With DFT (r2SCAN), we obtain for a (3 1 0) slab of Zn12Sr [Fm-3c] a surface energy of 1.11 J/m2.
Calculations on Cs3Al11O18 [P-3m1] with DFT (r2SCAN) yield a density of 4.13 g/cm³, an energy above competing phases of 51 meV/atom and a cohesive energy of 5.96 eV/atom.
With DFT (r2SCAN), we obtain for β-Pd3Mg a density of 9.39 g/cm³, an energy above competing phases of 8 meV/atom, a cohesive energy of 3.96 eV/atom and a states at Fermi level of 0.92 per eV per atom.
Calculations on Sn3SrO7 [P-1] with DFT (r2SCAN) yield a density of 6.35 g/cm³, an energy above competing phases of 132 meV/atom and a cohesive energy of 4.88 eV/atom.
With DFT (r2SCAN), we obtain for Zr6CsSe8 [Pmm2] a density of 5.76 g/cm³, a cohesive energy of 5.18 eV/atom and a states at Fermi level of 0.477 per eV per atom.
With hybrid DFT (HSE06), we obtain for CaRbAs [P4/nmm] a computed least direct gap of 2.32 eV.
With DFT (r2SCAN), we obtain for Sc4Cs2O7 [P2_1/c] a bulk modulus of 84 GPa.
With DFT (r2SCAN), we obtain for Ta2Sc3RbTe2O16 [P2/c] an energy of formation of -2.60 eV/atom.
With DFT (r2SCAN), we obtain for Mg3Nb2O8 [C2/m] (remark: without LO-TO splitting) a top optical phonon of 853 cm-1.
With DFT (r2SCAN), we obtain for IrSnBr5 [P2_1] an energy of formation of -0.60 eV/atom.
With DFT (r2SCAN), we obtain for AgCu3Th2 [P6/mmm] a net moment of 0.00 μB/atom.
With DFT (r2SCAN), we obtain for Zn2CuSr3Si3 [Cmcm] a mean energy of a set of vacancies of 1.98 eV.
With HSE06, as a correction to r2SCAN+rVV10, we obtain for the (010) surface of Ac2GaN3 [C2/c] an ionisation energy by HSE06 at the most stable face of 2.48 eV and an electron affinity by HSE06 of -0.21 eV.
With hybrid DFT (HSE06), we obtain for AlSbO4 [Cmmm] a computed band gap of 3.82 eV.
Calculations on a (1 3 0) slab of Sc2BaTeSe3 [Cmcm] with DFT (r2SCAN) yield an ionization energy of 4.84 eV.
Calculations on Fe24Ta27Si [R-3m] with DFT (r2SCAN) yield a bulk modulus of 201 GPa.
Calculations on CaSrTeSe [P4/nmm] with hybrid DFT (HSE06) yield a computed band gap of 2.43 eV.
With r2SCAN+rVV10, we obtain for Ca4P2I [R-3m] a volume of 31.9 Å³/atom.
With DFT (r2SCAN), we obtain for PtNiP6 [C2/m] a largest atomic moment of 0.31 μB, a magnetisation of 0.00 T, a size of the spin polarisation at Fermi level of 0.00 % and a lead of parallel spins over the best other order of -5 meV per magnetic atom.
With r2SCAN+rVV10, we obtain for Bi23MoSbAs7Se24 [Cm] an energy of formation of -0.25 eV/atom.
With DFT (r2SCAN), we obtain for CaOs2Si2 [I4/mmm] a bulk modulus of 143 GPa.
With DFT (r2SCAN), we obtain for the (102) surface of Ru4SnGe2Si [P1] a surface energy of 1.73 J/m2.
With DFT (r2SCAN), we obtain for Be3MgTe4 [Pmn2_1] an energy of formation of -0.57 eV/atom.
With DFT (r2SCAN), we obtain for a dilute Cu solute in Ti2VC3 [P-3m1] a heat of solution of Cu of 2.65 eV, a heat of solution of Cu at saturation of 2.65 eV, a change of volume by one atom of Cu of 9.4 Å³ and an excess of the heat at saturation over that from the element of 0.00 eV.